Computed values

compound  space group  system  theory  remark  result
Ba3Hf2SnO9  P-3m1  -  GGA-PBE  doubtful: it includes the strain energy of another functional's geometry  formation energy per atom -2.99 eV/atom
SnGeSi10  Cm  -3% biaxial (100) strain at constant perpendicular cell length  r²SCAN  -  harmonic mean of the directional hole effective masses 0.213 m0; energy relative to the unstrained structure 29.26 meV atom⁻¹; direction-averaged in-plane stress σip (positive for tension) -7.762 GPa
CdRuPBi  R3m  -  DFT-LDA  -  DOS near EF (about ±0.2 eV) 0.573 states/eV per atom; mean carrier speed at the Fermi energy 4.966 10⁵ m/s
Nb2ZrMoO8  Pmm2  under uniaxial strain of +3% in the [010] direction, other dimensions fixed  r2SCAN+rVV10  -  DOS near EF (about ±0.4 eV) 0.785 states/eV per atom